P-4m2 GaAlAs$_2$ with 6.8×10²⁰ S atoms/cm³ occupying 3.12% of the As positions, chemically ordered alloy, periodic neutral impurities, r2SCAN lattice of the undoped host, spin-orbit coupling neglected by r²SCAN (remark: not checked against measurements) -> rigid-band Fermi level above the CBM of the pristine host at the same electron density 0.440 eV, electronic density of states at E$_F$ from the undoped band structure, rigidly filled with the same number of conduction electrons 5e+21 per eV per cm³
amorphous indium zinc oxide with an atomic In:Zn ratio of 1:5, In atom (bonded to 4 O; to 5 O without the defect; 2.42 Å from the defect) at an O vacancy (charge +2; the missing O was bonded to 2 In and 2 Zn; nearest metals In at 2.4 Å, In at 2.5 Å, Zn at 2.6 Å, Zn at 2.6 Å and Zn at 3.4 Å) by LAK on r²SCAN geometries (remark: such values missed their lab check, which had only other elements; a learned potential made the glass) -> quadrupole coupling constant C_Q of ¹¹⁵In -286 MHz
4H-SiC, complex of a C-on-Si antisite and O substituting for C (CSi–OC), 4H polytype, C(h) and Si(k) sites, q = +1, S = 1/2, symmetry ~Cs by DD-PBE0 on HSE06 geometries -> summed spin population Σρ(C) 0.72 electrons, summed spin population Σρ(O) 0.02 electrons, summed spin population Σρ(Si) 0.26 electrons
gaseous AsO2, name: arsenic dioxide by G0W0@ωB97X-D3(BJ)//ωB97X-D3(BJ) (remark: not checked against measurements) -> BE of occupied level 1 (levels counted from the highest, degeneracies grouped) 11.5 eV, BE of occupied level 2 (levels counted from the highest, degeneracies grouped) 11.7 eV, BE of occupied level 3 (levels counted from the highest, degeneracies grouped) 12.1 eV, BE of occupied level 4 (levels counted from the highest, degeneracies grouped) 12.5 eV, BE of occupied level 5 (levels counted from the highest, degeneracies grouped) 13.9 eV, BE of occupied level 6 (levels counted from the highest, degeneracies grouped) 14.0 eV
amorphous indium zinc oxide with an atomic In:Zn ratio of 2:1, O atom (bonded to 3 In; 2.69 Å from the defect) at an O vacancy holding two H (charge +2; as one H on metal and a hydroxyl; the missing O was bonded to 4 In; nearest metals In at 1.9 Å, In at 2.4 Å, In at 2.5 Å, In at 2.9 Å and Zn at 3.5 Å) by HSE06 on r²SCAN geometries (remark: such values missed their lab check; a learned potential made the glass) -> ¹⁷O quadrupolar coupling constant C_Q 4.60 MHz
otherwise H-saturated Si(110) surface, band of the Si-H stretch of SiH bonded to three Si (the lower in wavenumber of 2 such; one mode per cell) at the reacting site after the step H2O(g) → OH* + H* (at two bonded surface atoms (bare Si and bare Si)), 1.3 nm² supercell by GGA-PBEsol (remark: not checked against measurements; the product may have lower forms) -> IR intensity per cell with the field normal to the surface 16 km/mol
fluorinated MgO(111), with 13.1 F per nm², reaction Mg* + 2 F* + Al(CH3)3(g) → Mg vacancy + MgF(CH3)(g) + AlF(CH3)2(g) at a top Mg atom (originally bonded to 3 O and 3 F), 1.22 nm² cell by HSE06-D3(BJ)//r²SCAN+rVV10 (remark: r2SCAN+rVV10 missed its lab check on which materials etch) -> overall ΔE per removed atom 7.00 eV
a-Si$_3$N$_4$ with NH$_2$ and NH surface densities of 4.3 and 4.3 nm⁻², band of the antisymmetric C-H stretch of CH3 bonded to N (the 3rd highest in wavenumber of 3 such; 3 modes per cell) at the reacting site after the step N-H* + Hf(NMe2)4 → N-Hf(NMe2)3* + HNMe2, 1.2 nm² supercell by GGA-PBEsol (remark: not checked against measurements; one small patch, and a learned potential made the glass; the product may have lower forms) -> IR intensity per cell with the field normal to the surface 14 km/mol
α-quartz SiO$_2$(0001) with 9.7 geminal silanol groups per nm², after substitution of Cl for OH at 9.7 per nm², recoil ejection of OSiCl3 from the surface, OSiCl$_3$ launched as a whole along the outward normal, its O having 1 bond to surface Si and lying 2.95 Å below the outermost atom, 1.44 nm² surface cell, T = 0 K by r²SCAN+rVV10 on r²SCAN geometries (remark: not checked against measurements) -> energy to remove a neutral OSiCl$_3$ fragment to infinity without any relaxation 6.30 eV
the product complex of the gas-phase protolysis Rh(EtCp)(chd) + CH3OH → Rh(CH3O)(chd) + EtCpH, singlet; EtCpH: 1-ethylcyclopentadiene, chd: 1,3-cyclohexadiene by PBE0-D3(BJ)//ωB97X-D3(BJ) (remark: not checked against measurements) -> 298 K enthalpy referenced to the isolated reactants 91.2 kJ mol⁻¹
reconstructed bare monoclinic HfO$_2$(001) with O then replaced by 2 F at 5.7 per nm², recoil ejection of HfF from the surface, kick along the outward surface normal applied to HfF as a unit, 3 Hf-O and 3 Hf-F surface bonds, Hf 1.69 Å beneath the topmost atom, 1.06 nm² supercell, T = 0 K by r²SCAN+rVV10 on r²SCAN geometries (remark: not checked against measurements) -> energy to remove a neutral HfF fragment to infinity without any relaxation 21.21 eV
β-Ga$_2$O$_3$ (C2/m, no. 12), complex of In substituting for Ga and S substituting for O (InGa–SO), charge +1, spin 1/2, on the O site with 3 Ga at a mean 1.91 Å and the Ga site with 6 O at a mean 2.00 Å, about C1 symmetry, nucleus: Ga with 3 O at 1.81 to 1.83 Å and 1 S at 2.23 Å, 2.23 Å from the atom with the most spin by r²SCAN on HSE06 geometries (remark: this charge is never the stable one; the isotropic part lacks core polarization; in a test radical the isotropic part was over 25% off the all-electron value) -> A$_{iso}$(⁶⁹Ga) -44.0 MHz, ⁶⁹Ga anisotropic hyperfine parameter b (A∥ = a + 2b) -1.85 MHz
WC (P-6m2, no. 187), Sc in solid solution, rich limits from the elemental reference phases or the onset of spontaneous vacancy formation, neglecting secondary compound phases by r²SCAN (remark: this method missed its lab check; may not be converged with the cell's size; this route is in doubt) -> W-rich equilibrium activation enthalpy of diffusion via V_W, with its most stable site as the zero of energy 9.61 eV, equilibrium E$_a$ for W-vacancy-assisted diffusion from the ground-state site, C-rich 9.15 eV
amorphous multicomponent oxide with In, Ga and Zn cations in a mole ratio of 4:1:1, O atom (bonded to 4 In; 2.35 Å from the defect) at an O vacancy (charge +2; the missing O was bonded to 4 In; nearest metals In at 2.0 Å, In at 2.3 Å, In at 2.5 Å, In at 2.6 Å and In at 3.1 Å) by HSE06 on r²SCAN geometries (remark: such values missed their lab check; a learned potential made the glass; includes a lasting rearrangement of the glass) -> ¹⁷O quadrupolar coupling constant C_Q 1.92 MHz
amorphous InGaZnO$_4$ with an areal OH density of 6.9 groups/nm², reaction O-SiCl3* + H2O → O-SiCl2(OH)* + HCl (co-reactant's ligand exchange; following O-H* + SiCl4 → O-SiCl3* + HCl; the grafted Si is bonded to one O of the surface), surface cell area 1.16 nm² by RPBE//r²SCAN+rVV10 (remark: r2SCAN+rVV10 missed its lab check on barriers; a lower path may exist; one patch of a glass that a learned potential made) -> ΔE‡ (from the adsorbed state) 1.23 eV, energy of the transition state above the separated reactants 0.90 eV, reverse barrier from the adsorbed products 0.91 eV
interstitial H in amorphous In-W oxide (In:W = 5:1), mean over samples by DD-PBE0 + transition-state theory with r²SCAN prefactors (remark: a learned potential made the glass; the activation energy is too high, to judge by measurements on In-Ga-Zn oxides) -> log10 of the defect diffusion coefficient in cm²/s for charge state +1 at 100 °C -19.0, log10 of the defect diffusion coefficient in cm²/s for charge state +1 at 200 °C -15.2, log10 of the defect diffusion coefficient in cm²/s for charge state +1 at 300 °C -12.8, log10 of the defect diffusion coefficient in cm²/s for charge state +1 at 400 °C -11.1
bare (10-10) face of GaN, surface Ga atom (bonded to 3 N, and to Cl of the adsorbate; level with the adsorbate-free surface's top heavy atom) beside reacted AlCl3 (split into AlCl2 (on Ga and N) and Cl (on Ga)), adsorbate coverage of 1.01 per nm² by PBEsol ΔSCF on r²SCAN+rVV10 geometries (remark: its lab check passed, but had no case like this; its calibration, in a metal, may not carry over; other products may be lower) -> Ga 2p3/2 binding energy (referenced to the vacuum level of the adsorbate-free surface, calibrated to one measured line) 1122.01 eV
polar Pca2₁ phase of HfO$_2$ with 6.25 cat.% La and 6.25 cat.% Ta, (001) epitaxial film, biaxial strain of -2%, alloy modelled by one Hf$_{28}$La$_2$Ta$_2$O$_{64}$ SQS, spatially uniform switching via a tetragonal structure by LDA (remark: the same calculation in r2SCAN+rVV10 missed its lab check; real films switch at far lower fields) -> forward intrinsic coercive field (maximum-slope estimate from the switching path) 14.5 MV/cm, homogeneous-switching coercive field from the path's steepest slope, backward 14.1 MV/cm
bare (100) face of TiN, C atom (bonded to H and 2 C; one of 3 alike) of intact adsorbed (benzene)(1,3-cyclohexadiene)ruthenium, adsorbate coverage of 0.86 per nm² by RPBE ΔSCF on r²SCAN+rVV10 geometries (remark: not checked against measurements; partly dissociated, with a bond stretched by over 18%) -> core-level C 1s binding-energy shift (relative to C bonded to H, 2 C and Ru in gaseous Ru(C6H6)(chd), a mean over 6 such atoms, after adding the adsorbate-free surface's work function) -3.37 eV
ordered Ga$_{0.875}$Al$_{0.125}$As (F-43m, no. 216), Au substituting for Ga (AuGa), chemically ordered alloy, 4a site, 4 As neighbors, mean bond length 2.46 Å by r²SCAN with HSE06 band edges (remark: such peaks were too low in GaN) -> E$_{em}$ (radiative h⁺ capture, initial charge -2) 0.85 eV
amorphous multicomponent oxide with In, Ga and Zn cations in a mole ratio of 1:3:6, O atom (bonded to 1 In and 3 Zn; 3.11 Å from the defect) at interstitial H (charge -1; as H on metal; nearest metals Zn at 1.7 Å, Zn at 1.7 Å, Ga at 2.9 Å, Zn at 3.1 Å and Ga at 3.4 Å) by r²SCAN (remark: not checked against measurements; a learned potential made the glass; usually not the lowest form at this charge; without the cell's charged background, about 0.2 eV higher per unit of positive charge; with the core hole its sign may differ) -> O 1s XPS binding energy shift (initial-state approximation) referenced to the mean of all O sites in the defect-free film -0.21 eV, initial-state O 1s core-level binding energy shift relative to the same atom in the defect-free structure 0.37 eV
Nb (Im-3m, no. 229), freestanding 1.82-nm-thick (111)-oriented thin film, 19 atomic layers thick, [10-1] transport direction, T = 300 K by PBEsol on rescaled r²SCAN geometries (remark: not checked against measurements; functionals differ widely on its moments) -> width-normalized ballistic conductance 15.0 G₀/nm, area-specific ballistic conductance G$_{bal}$/A 0.644 ×10¹⁵ S/m², ratio of ballistic conductance per cross-sectional area to that of the bulk 0.337, conductivity relative to bulk at the same constant relaxation time 0.140
interstitial K atom close to the interface between SiO$_2$ and Si(001) (model no. 2), 0.4 Å into the amorphous SiO2 from interface 1, bonded to 6 O at charge +1 by HSE (remark: one site in one model; shallow levels aren't counted) -> most stable charge state over the full Si bandgap 1 e
(010)-oriented monoclinic HfO$_2$ between (110)-oriented molybdenum electrodes with an additional 5.6 oxygen atoms per square nanometre, O atom (bonded to 1 Mo at 1.93 Å and 1 Hf at 1.98 Å with an angle of 111°; 2.4 Å from the defect's centre; 2.0 Å into the monoclinic HfO2(010) from the electrode's outer plane) at interstitial H (4.1 Å into the monoclinic HfO2(010) from the electrode's outer plane) in a stack by LAK ΔSCF on r²SCAN geometries (remark: atoms' shifts narrowly missed their lab check; one small model of the interface; includes a wider rearrangement of the stack; atoms move off their sites; the oxide's binding energies are probably too high) -> O 1s XPS peak position in binding energy (E$_F$ = 0, calibrated to one measured peak) 529.43 eV
MoN (Pnma, no. 62), La substituting for Mo (LaMo) by r²SCAN -> La Bader charge 1.54 e, local magnetic moment on La 0 μB, defect relaxation volume 13.2 Å^3, nearest La–N separation 2.34 Å, nearest La–Mo separation 2.84 Å
gas-phase dissociative electron attachment e⁻ + BMe2(dmae) → BMe2⁻ + dmae, dmae: 2-dimethylaminoethoxo by ωB97M-V//ωB97X-D3(BJ) (remark: not checked against measurements) -> thermochemical threshold at 0 K 5.92 eV
oxygen vacancy near the Al$_2$SiO$_5$/GaN(0001) interface, 2.4 Å into the amorphous Al2SiO5 from interface 1, the Ga face, (0001), of GaN against Al2SiO5, total charge +1, reaction: among the atoms of Si-H-Si, a step that breaks O-Al, O-Si, O-Al and Si-H and forms O-H, Al-O and Si-Si by HSE06 + transition-state theory with a kT/h prefactor (remark: one path at one site in one model; a more direct path may be much lower; not checked against measurements) -> lg(k$_f$/s⁻¹), ZPE-corrected, at 125 °C -21.8, lg(k$_f$/s⁻¹), ZPE-corrected, at 400 °C -7.4
fluorinated (-111)-oriented slab of monoclinic ZrO$_2$ with 18.0 × 10¹⁴ fluorine atoms per cm², ligand transfer F* + SiCl(CH3)3 → Cl* + SiF(CH3)3, which hands Cl to a top Zr atom (originally bonded to 5 F and 3 O), surface unit cell of 1.33 nm² by RPBE//r²SCAN+rVV10 (remark: not checked against measurements; other bonds change too; the product has a lower form; the starting site has a lower form; the surface is metastable, as it has a lower form) -> net reaction energy including product desorption, relative to the separated reactants 1.15 eV, desorption energy of the volatile product 0.22 eV
Fe_Ti–V_O defect complex at the 180° (100) domain wall in tetragonal BaTiO$_3$, in-plane a, b clamped to SrTiO$_3$, q = +1, defect at fractional (0.5, 0.5, 0.5) and (0.5, 0, 0.5) of the paraelectric parent cell, one defect per 65 Å² of domain wall by r²SCAN on r²SCAN+rVV10 geometries (remark: not checked against measurements; uncorrected for its images' field, which can attract the wall) -> E$_{bind}$ (defect–wall, positive when attractive) 0.007 eV, absolute value of the defect energy difference between the two domains 0.000 eV
[Sn(H$_2$O)$_5$]²⁺(aq) + NH$_2$OH(aq) ⇌ [Sn(NH$_2$OH)(H$_2$O)$_4$]²⁺(aq) + H$_2$O, ligand, in any protonation state: hydroxylamine by PBE0-D3(BJ)/SMD//B3LYP-D4 with 12 explicit outer waters (remark: the same calculation in ωB97M-V/SMD missed its lab check; the method's mean absolute error on like measurements is 3.3 log units) -> log10 of the association constant at 25 °C -0.1
Sb-site-doped InSb (F-43m) with 2.3×10²⁰ S atoms per cm³ (1.56% of that sublattice), periodically arranged neutral impurities, cell dimensions from r2SCAN+rVV10 for the undoped crystal, no spin-orbit interaction by TASK on r²SCAN geometries (remark: not checked against measurements; the Fermi level is uncertain; the sampled k-points may miss some valleys) -> Fermi energy measured from the bottom of the conduction band 0.971 eV
Ge-site-doped SiGe (F-43m) with 7.3×10²⁰ Cd atoms per cm³ (3.12% of that sublattice), chemically ordered alloy, periodic neutral impurities, r2SCAN lattice of the undoped host, spin-orbit coupling neglected by TASK on r²SCAN geometries (remark: the same calculation in HSE06 missed its lab check) -> calculated carrier-induced bandgap shift at matched hole density (undoped host, uniform neutralising background) 0.035 eV, optical effective mass m*$_{opt}$ of the dopant-free host with as many holes and a uniform neutralizing background 0.323 m_e, unscreened plasma frequency ħω_p (undoped host, same hole density, compensating jellium) 2.50 eV